Simulation summary

## Ba$_8$Hf$_3$Ta$_4$O$_{24}$ (Cmmm, #65)
DFT (r2SCAN) results
V/N: 14.6 Å^3/atom